crystal  space group  theory  ACFDT-RPA exfoliation energy E_exf [meV/Å^2]
HfSn₂F₈  C2/m  the RPA on parting layers (on PBEsol's orbitals, with r2SCAN+rVV10's spacing and relaxation)  9.0
ScOI  Pmmn  the RPA on parting layers (on PBEsol's orbitals, with r2SCAN+rVV10's spacing and relaxation)  11.0
TiS₃  P2₁/m  the RPA on parting layers (on PBEsol's orbitals, with r2SCAN+rVV10's spacing and relaxation)  19.6
AlHS  Pnnm  the RPA on parting layers (on PBEsol's orbitals, with r2SCAN+D4's spacing and relaxation)  10.1
GaSiTe  R3̄m  the RPA on parting layers (on PBEsol's orbitals, with r2SCAN+D4's spacing and relaxation)  14.6
Pb₂CdO₂I₂  C2/m  the RPA on parting layers (on PBEsol's orbitals, with r2SCAN+rVV10's spacing and relaxation)  19.1
ZrSnO3  R-3  the RPA on parting layers (on PBEsol's orbitals, with r2SCAN+rVV10's spacing and relaxation)  10.8
brucite Mg(OH)₂  P3̄m1  the RPA on parting layers (on PBEsol's orbitals, with r2SCAN+rVV10's spacing and relaxation)  19.1